formula, symmetry, system, theory, remark, result
gas-phase reaction CrF → Cr + F, -, -, r2SCAN-D4//PBE0-D3(BJ), -, bond dissociation enthalpy at 298 K 483.4 kJ/mol
the aqueous cleavage of the Si-Si bond of SiH(OSiH3)(SiH3)-SiH3 (a cluster model of silicon's native oxide) by HF2⁻, -, "3 further explicit waters, etchant at 1 mol/L, associative path", PBE0-D3(BJ)/SMD//B3LYP-D4, "this method missed its lab check; no saddle was found, so a constrained structure stands in for it", "Gibbs energy of the first transition state relative to the separated reactants (Si-F forms, 25 °C) 85.9 kJ/mol"
W(100) slab with a single Sb-for-W substitution at 3.1 Å depth, -, -, rev-vdW-DF2, -, height of Sb above the clean surface's top atoms -3.08 Å; displacement of Sb from the lattice site 0.01 Å; distance from Sb to the nearest W 2.77 Å; Bader charge of Sb -0.17 e; largest displacement of a host atom 0.09 Å
Cl interstitial defect in a low-density amorphous InGaZnO4 network (4.75 g cm⁻³), -, "site with chloride when q = -1, Cl–Zn and Cl–In bond lengths 2.39 and 2.54 Å respectively, n-type limit with EF at the CBM, vs. 1/2 Cl2", HISS, a learned potential made the glass; not checked against measurements; one site in one model; includes a lasting rearrangement of the glass, formation energy (charge -1) -2.96 eV
reaction TeO2(OH)2(g) + e⁻ → TeO(OH)2⁺(g) + O⁻(g) + e⁻, -, -, ωB97M-V//ωB97X-D3(BJ), "not checked against measurements; unsure, as CCSD(T) disagrees", thermochemical threshold energy at 0 K 10.52 eV
formation of surface-bound Al(N(CH3)2) and N(CH3)2 fragments from adsorbed Al(N(CH3)2)2 on the (110) face of CoAl terminated by aluminum and cobalt, -, -, r2SCAN+rVV10//rev-vdW-DF2, this method puts whole depositions too far uphill; the slab's lower magnetic state isn't used, reaction energy (each species adsorbed separately) -0.19 eV
gaseous HfS, -, name: hafnium monosulfide, r2SCAN-D4//ωB97X-D3(BJ), not checked against measurements, vertical ionization energy 7.34 eV; adiabatic ionization energy 7.31 eV
clean (111) surface of copper, -, "Sn atom (in Br2Sn; bonded to 2 Br, and to 3 Cu of the surface) of reacted SnBr4 (split into Br2Sn (on Cu) and 2 × Br (on Cu)), coverage 1.14 × 10¹⁴ cm⁻²", PBEsol ΔSCF on r2SCAN+rVV10 geometries, "its lab check passed, but had no case like this; its calibration, in a metal, may not carry over; other products may be lower", "core-level Sn 3d5/2 binding energy (from the Fermi level, calibrated to one measured line) 485.68 eV"
a bilayer of MoSSe (S-Mo-Se from the bottom) on MoSe2 in AbA AcA stacking, -, "sites lettered from the bottom, anions in capitals, strained to a common lattice", optB86b-vdW, not checked against measurements; sensitive to the choice of valence shells, energy relative to AbA BaB stacking 72.23 meV per unit cell; interlayer spacing between the facing atomic planes 3.669 Å
"Si(OSiH3)3–OSiH3 + H2O (aqueous Si–O cleavage assisted by H3PO4, SiO2 cluster model)", -, "1 M etchant, +3 explicit H2O, direct reaction, no adduct formed", ωB97M-V/SMD//B3LYP-D4, this method missed its lab check, "Gibbs energy barrier at 25 °C (largest rise from the reactants or any minimum reached first) 99.3 kJ/mol; log10 of the Eyring rate per bond in s⁻¹ (25 °C, 1 mol/L of etchant) -4.6; log10 of the second-order Eyring rate constant per bond in L mol⁻¹ s⁻¹ (25 °C, dilute limit) -4.6"
Ni_Mo in free-standing monolayer 2H-MoTe2, -, -, hybrid DFT (HSE06), "may be a broken-symmetry spin state; such sites, shapes and spins missed their lab check", net spin moment (charge -1) 1 μB; net spin moment (charge -2) 0.0 μB
bare NiAl(110) surface, -, "C atom (in CF2; bonded to 2 F, and to Ni of the surface) of reacted CF3 (split into CF2 (on Ni) and F (on Al)), coverage 1.08 × 10¹⁴ cm⁻²", r2SCAN on r2SCAN+rVV10 geometries, other products may be lower, "Bader charge of C (ground state) 1.19 e; Bader charge of C (with the core hole, counting its charge) 0.41 e; adsorbate's gain of Bader electrons with the core hole (which overstates the charge transfer) 1.21"
the aqueous equilibrium [Ba(H2O)9]²⁺ + H3SiO4⁻ ⇌ [Ba(H3SiO4)(H2O)7]⁺ + 2 H2O, -, "ligand, in any protonation state: silicate", PBE0-D3(BJ)/SMD//B3LYP-D4 with no outer waters, the same calculation in ωB97M-V/SMD missed its lab check; the method's mean absolute error on like measurements is 8.8 log units, log10 of the binding constant at 25 °C 5.5
solid Zn(C4H11NO)(acac)2 (C4H11NO has SMILES CN(C)CCO), -, "crystalline molecular solid, P-1 symmetry, primitive-cell Z = 2", r2SCAN+rVV10//rev-vdW-DF2, the same calculation in rev-vdW-DF2 missed its lab check on differences between like compounds, static sublimation energy (no vibrations) 157.3 kJ/mol; sublimation enthalpy at 298 K (estimated as the static energy minus 2RT) 152.4 kJ/mol
monoclinic HfO2, No. 14, "defect pair of an interstitial H atom and Al substituting for Hf, spin state with total moment 1 μB for defect charge +1 and 0 μB for defect charge 0", DFT (r2SCAN), the same atoms are lower as another defect; one charge would lose its carrier to a band; from an extrapolated curve; such values missed their lab check, "relaxation energy (charge +1, from the geometry of charge 0) 0.74 eV; Huang Rhys factor (charge +1, from the geometry of charge 0) 24"
amorphous Si3N4 with 4.3 NH2 and 4.3 NH per nm², -, "reaction N-H* + HfI4 → N-HfI3* + HI at a full inhibitor layer of acetic acid (bound by AcOH + NH2* → C2H3O2* + NH3; 4.3 per nm²), 1.16 nm² cell, gas at 10 Pa", transition-state theory on r2SCAN+rVV10, not checked against measurements; its edge-sharing tetrahedra may be unusually reactive; one patch of a glass that a learned potential made; the slab has a lower form; with estimated vibrations, Arrhenius activation energy of the reaction from the adsorbed state (250 °C) 1.76 eV; log10 of the prefactor of the reaction from the adsorbed state in s⁻¹ (250 °C) 13.1; log10 of the rate constant of the reaction from the adsorbed state in s⁻¹ (250 °C) -3.8; log10 of the reverse rate constant in s⁻¹ (250 °C) 9.2; log10 of the reaction probability per collision (250 °C) -9.2
amorphous In-Ga oxide (In:Ga = 3:1), -, "In atom (bonded to 6 O; 2.55 Å from the defect) at an O vacancy (charge +2; the missing O was bonded to 2 In and 1 Ga; nearest metals In at 2.4 Å, In at 2.5 Å, Ga at 3.0 Å, In at 3.2 Å and Ga at 3.4 Å)", LAK on r2SCAN geometries, "such values missed their lab check, which had only other elements; a learned potential made the glass", quadrupole coupling C_Q of ¹¹⁵In 231 MHz
bare TiN(100) surface, -, "reaction Mo(MeCp)(CO)2(NO) → Mo(MeCp)(CO)2* + NO* (Mo(MeCp)(CO)2(NO) = dicarbonyl(methylcyclopentadienyl)(nitrosyl)molybdenum), surface cell area 1.16 nm², p = 10 Pa", transition-state theory on optB88-vdW//r2SCAN+rVV10, "r2SCAN+rVV10 missed its lab check on sticking probabilities; a structure isn't fully relaxed; the product can fall back, so it assumes a further step that takes 1 s; with estimated vibrations", "log10 of the net rate per site in s⁻¹, ignoring competing reactions (150 °C) -11.6; log10 of the net rate per site in s⁻¹, ignoring competing reactions (250 °C) -9.3; log10 of the net rate per site in s⁻¹, ignoring competing reactions (350 °C) -7.8; log10 of the net rate per site in s⁻¹, ignoring competing reactions (450 °C) -6.7"
"aqueous conversion of [Bi(NH3)4(H2O)4]³⁺ (distorted dodecahedral, singlet) to [Bi(NH3)4]³⁺ (seesaw, singlet)", -, mass-balanced with liquid-phase water, PBE0-D3(BJ)/SMD//B3LYP-D4 with no outer waters, not checked against measurements, standard Gibbs energy change at 25 °C 4.2 kJ/mol
non-crystalline In–Ga–Zn oxide with [In]:[Ga]:[Zn] = 1:2:1, -, "O atom (neighbours Ga at 1.86 Å (which has 3 O), Ga at 2.01 Å (5 O), In at 2.14 Å (6 O), Zn at 2.21 Å (5 O); 3.04 Å from the defect) at an O vacancy (charge +1; the missing O was bonded to 1 In, 2 Ga and 1 Zn; nearest metals Ga at 1.8 Å, In at 2.4 Å, Ga at 2.4 Å, Zn at 2.4 Å and Ga at 3.5 Å)", HSE06 on r2SCAN geometries, not checked against measurements; a learned potential made the glass; this form is never the stable one in HSE06, isotropic ¹⁷O hyperfine coupling -42.8 MHz; principal ¹⁷O hyperfine value (smallest in size) -31.5 MHz; principal ¹⁷O hyperfine value (middle in size) -31.7 MHz; principal ¹⁷O hyperfine value (largest in size) -65.1 MHz
CH3F adsorbed on the (110) facet of Mo3Si with Si as the terminating layer, -, -, r2SCAN+rVV10//rev-vdW-DF2, the same calculation in rev-vdW-DF2 missed its lab check on binding energies, harmonic free energy of adsorption at 10 Pa (200 °C) 0.67 eV; harmonic free energy of adsorption at 10 Pa (300 °C) 0.87 eV; harmonic free energy of adsorption at 10 Pa (400 °C) 1.07 eV
the aqueous equilibrium [SiO2(OH)2]²⁻ + C4H6O5 ⇌ [Si(C4H3O5)(OH)3]²⁻ + H2O, -, "ligand, in any protonation state: L-malate", ωB97M-V/SMD//B3LYP-D4 with 12 explicit outer waters, "not checked against measurements, and ωB97M-V/SMD's mean absolute error on binding constants is 1.8 log units", log10 of the equilibrium constant at 25 °C 12.3; standard Gibbs energy of reaction at 25 °C -70.0 kJ/mol
gas-phase reaction between Al(CH3)2Cl and SiF2 yielding the insertion product Al(SiClF2)(CH3)2, -, -, PBE0-D3(BJ) on a saddle from the learned potential OrbMol-v2, not checked against measurements; DFT didn't confirm this saddle, "transition-state electronic energy relative to the separated reactants (singlet path, step 2 of 2) -79.2 kJ/mol"
splitting of a free AlH2Br molecule into neutral AlHBr and H fragments, -, -, PBE0-D3(BJ)//ωB97X-D3(BJ), not checked against measurements, bond dissociation energy at 0 K 3.31 eV